DFT results

r2SCAN gives AgBiO2 in #11 (remark: without LO-TO splitting) a top zone-centre optical mode of 573 cm⁻¹.
r2SCAN+rVV10 gives O6SbSr2Y in #225 (remark: without LO-TO splitting) a top zone-centre optical mode of 829 cm⁻¹.